Crystal; Space group; System; Functional; Remark; Isotropic hyperfine coupling constant of ¹⁷⁷Hf [MHz]; ¹⁷⁷Hf anisotropic hyperfine parameter b (A∥ = a + 2b) [MHz]
monoclinic HfO2; P21/c; La on Hf's site next to Zr on Hf's site, charge 0, spin 1/2, about C1 symmetry, nucleus: Hf with 7 O at 2.02 to 2.46 Å, 2.04 Å from the atom with the most spin; PBEsol on HSE06 geometries; the isotropic part lacks core polarization; -14.6; -0.68